Computed values

alpha-cristobalite SiO2(101) with 4.9 surface OCH3 sites/nm², reaction OMe* + MoOCl4 → MoOCl4(OMe)* (bound by one of its O in the place of that OMe), cell footprint 1.63 nm² by r2SCAN+rVV10 (remark: an unconfirmed saddle) -> dTS(Mo–O) of the bond formed in the reaction 2.16 angstrom, dTS(O–Si) of the bond formed in the reaction 2.10 angstrom, dTS(O–Si) of the bond cleaved in the reaction 1.79 angstrom, lower bound on ν_imag of the transition state 100 cm-1
hydroxylated (0001) face of hexagonal La2O3 at an areal OH density of 10.0 nm⁻², reaction MoO2Cl2 → MoO2Cl* + Cl*, cell footprint 1.20 nm² by r2SCAN+rVV10 (remark: an unconfirmed saddle; other bonds change too; the slab has a lower form; the surface has many forms, and lower ones may exist) -> dTS(Mo–O) of the bond formed in the reaction 1.87 angstrom, dTS(Cl–La) of the bond formed in the reaction 2.90 angstrom, dTS(Mo–Cl) of the bond cleaved in the reaction 3.02 angstrom, lower bound on ν_imag of the transition state 22 cm-1